Calculated properties

compound & case & functional & remark & result \\
\hline
c-elemental silicon & Re$_{\mathrm{Si}}$, charge -1 & PBEsol (partly with r2SCAN force constants) + T-matrix & not checked against measurements; from a small supercell, whose images affect the defect strongly & lowest resonant phonon-scattering frequency (sharp or broad, from the scattering phase shifts) 2.1 THz \\
wurtzite aluminium nitride & (Hf$_{\mathrm{Al}}$–S$_{\mathrm{N}}$) defect complex, in its lowest form at each charge & HSE & not checked against measurements & relaxation volume (charge +1, Fermi level at the valence band top) 20.6 Å³; relaxation volume (charge +1, Fermi level at the conduction band bottom) 27.5 Å³; slope of the formation energy with tensile biaxial strain in the (001) plane (charge +1, Fermi level at the valence band top) -376 meV/%; slope of the formation energy with tensile strain under uniaxial stress along [100] (charge +1, Fermi level at the valence band top, minimum over orientations) -154 meV/%; slope of the formation energy with tensile strain under uniaxial stress along [100] (charge +1, Fermi level at the valence band top, maximum over orientations) -123 meV/% \\